{"compound": "In2Al4As5Bi", "space_group": "P3m1", "system": "under biaxial strain of -2.25% in the (0001) plane, other dimensions fixed", "method": "AM05", "energy relative to the unstrained cell [meV/atom]": 12.43, "mean in-plane stress, positive in tension [GPa]": -3.523}
{"compound": "MnFeCo3Ni3", "space_group": "Cccm", "system": "(001) biaxial strain, ε = +1%", "method": "DFT (r2SCAN)", "net moment [μB/atom]": 1.74}
{"compound": "Ta2TiSi3C6", "space_group": "P3m1", "method": "DFT (r2SCAN)", "volume [Å³/atom]": 12.1}
{"compound": "CHF3", "space_group": "P63", "system": "at 3 GPa", "method": "SCAN", "remark": "doubtful", "hole mass (harmonic mean over directions) [m_e]": 7.123}
{"compound": "Mn3Pt5", "space_group": "P2/m", "method": "hybrid DFT (HSE06)", "remark": "doubtful: it includes the strain energy of another functional's geometry", "energy of formation [eV/atom]": -0.69}
{"compound": "AlSb", "space_group": "Cmcm", "method": "hybrid DFT (HSE06)", "density of states within about 0.2 eV of the Fermi level [states/eV per atom]": 0.326, "mean Fermi velocity [10⁵ m/s]": 8.354}
{"compound": "MgHg3S4", "space_group": "P-43m", "method": "MACE-MPA-0 (machine-learned potential)", "volume [Å³/atom]": 26.1}
{"compound": "CoNi2Cu5", "space_group": "C2/m", "method": "MACE-MPA-0 (machine-learned potential)", "energy of formation [eV/atom]": 0.06}
{"compound": "Sn4GeSi7", "space_group": "P3m1", "method": "LAK", "remark": "doubtful: it includes the strain energy of another functional's geometry", "energy of formation [eV/atom]": 0.24}
{"compound": "GaAl3Sb4", "space_group": "P-43m", "method": "DFT (PBEsol)", "computed smallest direct gap [eV]": 0.658}
{"compound": "Co3AsO8", "space_group": "R-3m", "system": "under 10 GPa", "method": "PET-OMat-S (machine-learned potential)", "volume [Å³/atom]": 9.8}
{"compound": "In3Al2N4Sb", "space_group": "R3m", "system": "under 4.5 GPa", "method": "DFT (r2SCAN)", "density of states within about 0.2 eV of the Fermi level [states/eV per atom]": 0.127}